Computed values

CuAg<sub>3</sub> [#221] / WC / density of states N(E) averaged over approximately E<sub>F</sub> ± 0.2 eV 0.261 states/eV per atom / shear modulus (VRH average) 40.34 GPa / Young's modulus E in the Hill approximation 109.7 GPa / elastic stiffness coefficient c<sub>11</sub> 155.3 GPa / elastic stiffness coefficient c<sub>12</sub> 117.5 GPa / elastic stiffness coefficient c<sub>44</sub> 66.58 GPa
bcc V, +0.75% [111] uniaxial strain / TASK (remark: doubtful: the average over energy may be far from the value at the Fermi level itself, and can even change the other way) / density of states N(E) averaged over approximately E<sub>F</sub> ± 0.2 eV 1.602 states/eV per atom
K<sub>2</sub>NaAgF<sub>6</sub> [#225], at the lattice parameters of K<sub>2</sub>NaCuF<sub>6</sub> / DFT (PBEsol) (remark: doubtful: a missing or small moment may come from starting with too little spin, or none) / density of states N(E) averaged over approximately E<sub>F</sub> ± 0.2 eV 0.869 states/eV per atom
TiNb [#227] / LDA (VWN) / density of states N(E) averaged over approximately E<sub>F</sub> ± 0.2 eV 2.017 states/eV per atom / average Fermi velocity 3.272 10⁵ m/s
AgAuO2 [Pmmm], on the lattice of AgCuO2 / DFT-LDA / density of states N(E) averaged over approximately E<sub>F</sub> ± 0.2 eV 0.411 states/eV per atom / average Fermi velocity 3.744 10⁵ m/s / ħω_p (directional average) 3.741 eV / ρ × λ (directional average) 14.39 10⁻¹⁶ Ω m²
ZrRuCoAl [#216] / DFT (PBEsol) / density of states N(E) averaged over approximately E<sub>F</sub> ± 0.2 eV 0.161 states/eV per atom / average Fermi velocity 3.412 10⁵ m/s / shear modulus (VRH average) 97.98 GPa / Young's modulus E in the Hill approximation 251.9 GPa / elastic stiffness coefficient c<sub>11</sub> 334.8 GPa / elastic stiffness coefficient c<sub>12</sub> 126.0 GPa
TiSiCSn [#160] / HSE06 hybrid DFT / density of states N(E) averaged over approximately E<sub>F</sub> ± 0.2 eV 0.462 states/eV per atom / spin polarisation of the electronic states near the Fermi level 50.59 % / max. atomic spin moment m<sub>s</sub> 1.356 Bohr magnetons
Sc<sub>2</sub>AsO<sub>2</sub> [#139] / DFT (PBEsol) / density of states N(E) averaged over approximately E<sub>F</sub> ± 0.2 eV 0.130 states/eV per atom
TiIrZn2 [F-43m] / DFT-LDA / density of states N(E) averaged over approximately E<sub>F</sub> ± 0.2 eV 0.764 states/eV per atom / average Fermi velocity 3.203 10⁵ m/s
Ag<sub>3</sub>SeF<sub>2</sub> [#71] / HISS (remark: doubtful: it relaxed to a cell whose proportions differ from the given one's by over 8%) / density of states N(E) averaged over approximately E<sub>F</sub> ± 0.2 eV 0.164 states/eV per atom
SrCu [R-3m], -3% uniaxial strain along [0001], other dimensions held / PBEsol+D3(BJ) / density of states N(E) averaged over approximately E<sub>F</sub> ± 0.2 eV 0.563 states/eV per atom / average Fermi velocity 4.780 10⁵ m/s
Mn<sub>2</sub>CoGe [#216], applied [110]–[001] shear of +4.5% / HSE06 hybrid DFT (remark: doubtful: the run may have ended in a false, metastable or unconverged electronic or spin state) / density of states N(E) averaged over approximately E<sub>F</sub> ± 0.2 eV 0.159 states/eV per atom / spin polarisation of the electronic states near the Fermi level 70.75 % / max. atomic spin moment m<sub>s</sub> 3.974 Bohr magnetons / strain energy per atom 6.193 meV atom⁻¹ / shear stress τ 3.279 GPa
CaCu5-type SrPt<sub>5</sub>, (10-10) plane strained biaxially by -2.4% / DFT-LDA / density of states N(E) averaged over approximately E<sub>F</sub> ± 0.2 eV 0.597 states/eV per atom
SrRh2As2 [I4/mmm] / r2SCAN meta-GGA / density of states N(E) averaged over approximately E<sub>F</sub> ± 0.2 eV 0.621 states/eV per atom / shear modulus (VRH average) 34.05 GPa / Young's modulus E in the Hill approximation 90.21 GPa / elastic stiffness coefficient c<sub>11</sub> 158.1 GPa / elastic stiffness coefficient c<sub>12</sub> 64.77 GPa / elastic stiffness coefficient c<sub>13</sub> 64.19 GPa
MnFe<sub>2</sub>Co<sub>3</sub> [#123], (110) biaxial strain, ε<sub>∥</sub> = +2.4%, ε<sub>⊥</sub> = 0 / DFT-LDA / density of states N(E) averaged over approximately E<sub>F</sub> ± 0.2 eV 0.344 states/eV per atom / spin polarisation of the electronic states near the Fermi level 5.58 % / max. atomic spin moment m<sub>s</sub> 3.443 Bohr magnetons
Ca<sub>2</sub>Cu<sub>3</sub> [#71] / HSE06 hybrid DFT / density of states N(E) averaged over approximately E<sub>F</sub> ± 0.2 eV 0.383 states/eV per atom
PtCuGa<sub>4</sub> [#123] / vdW-DF-cx / density of states N(E) averaged over approximately E<sub>F</sub> ± 0.2 eV 0.315 states/eV per atom
Ta<sub>3</sub>MoW<sub>4</sub> [#123] / optB88-vdW / density of states N(E) averaged over approximately E<sub>F</sub> ± 0.2 eV 0.496 states/eV per atom
Co<sub>3</sub>Cu [#123] / DFT-LDA / density of states N(E) averaged over approximately E<sub>F</sub> ± 0.2 eV 1.134 states/eV per atom / average Fermi velocity 2.753 10⁵ m/s / spin polarisation of the electronic states near the Fermi level -67.41 % / max. atomic spin moment m<sub>s</sub> 1.555 Bohr magnetons
MoPd<sub>2</sub> [#139] / r2SCAN meta-GGA / density of states N(E) averaged over approximately E<sub>F</sub> ± 0.2 eV 0.852 states/eV per atom / average Fermi velocity 2.106 10⁵ m/s / ħω_p (directional average) 2.949 eV / ħω_p,ab 2.675 eV / free-carrier plasma energy in the c direction 3.431 eV / ρ × λ (directional average) 17.43 10⁻¹⁶ Ω m²
TiPt<sub>5</sub> [#65] / BEEF-vdW / density of states N(E) averaged over approximately E<sub>F</sub> ± 0.2 eV 0.856 states/eV per atom
Sr<sub>2</sub>Pt<sub>2</sub>Al [#71], at the lattice parameters of Sr<sub>2</sub>Pt<sub>2</sub>Sn / DFT-LDA / density of states N(E) averaged over approximately E<sub>F</sub> ± 0.2 eV 0.450 states/eV per atom
Be<sub>5</sub>Ti [#191] / rMS-RPBEl / density of states N(E) averaged over approximately E<sub>F</sub> ± 0.2 eV 0.316 states/eV per atom
CSi<sub>3</sub> [#31] / DFT (PBEsol) / density of states N(E) averaged over approximately E<sub>F</sub> ± 0.2 eV 0.110 states/eV per atom
MoCuAl [#69], at the lattice parameters of RuCuAl / r2SCAN meta-GGA / density of states N(E) averaged over approximately E<sub>F</sub> ± 0.2 eV 0.441 states/eV per atom / ħω_p (directional average) 4.018 eV / ρ × λ (directional average) 14.85 10⁻¹⁶ Ω m²
Mn<sub>2</sub>PtGe [#123], -3.6% axial strain along [100] at fixed cross-section / optB86b-vdW+SOC / density of states N(E) averaged over approximately E<sub>F</sub> ± 0.2 eV 0.789 states/eV per atom / max. atomic spin moment m<sub>s</sub> 2.898 Bohr magnetons / maximum absolute site-resolved orbital moment m<sub>orb</sub> 0.040 Bohr magnetons
CuZnGe [#216] / AM05 / density of states N(E) averaged over approximately E<sub>F</sub> ± 0.2 eV 0.304 states/eV per atom / average Fermi velocity 11.01 10⁵ m/s / shear modulus (VRH average) 29.62 GPa / Young's modulus E in the Hill approximation 80.68 GPa / elastic stiffness coefficient c<sub>11</sub> 122.7 GPa / elastic stiffness coefficient c<sub>12</sub> 84.48 GPa
Sc<sub>3</sub>Mn<sub>2</sub>Pd [#123] / BLYP / density of states N(E) averaged over approximately E<sub>F</sub> ± 0.2 eV 1.161 states/eV per atom / spin polarisation of the electronic states near the Fermi level -37.54 % / max. atomic spin moment m<sub>s</sub> 2.668 Bohr magnetons
MoP<sub>4</sub> [#15] / r2SCAN meta-GGA / density of states N(E) averaged over approximately E<sub>F</sub> ± 0.2 eV 0.065 states/eV per atom
W<sub>5</sub>Ru<sub>3</sub> [#6] / SG4 / density of states N(E) averaged over approximately E<sub>F</sub> ± 0.2 eV 0.836 states/eV per atom
WGa<sub>3</sub> [#25] / r²SCAN+D3(BJ)-ATM / density of states N(E) averaged over approximately E<sub>F</sub> ± 0.2 eV 0.332 states/eV per atom / average Fermi velocity 5.659 10⁵ m/s
Y3InN [Pm-3m], +1.5% biaxial strain in the (001) plane / BEEF-vdW / density of states N(E) averaged over approximately E<sub>F</sub> ± 0.2 eV 0.437 states/eV per atom / strain energy per atom 5.774 meV atom⁻¹ / average in-plane stress (tensile positive) 2.680 GPa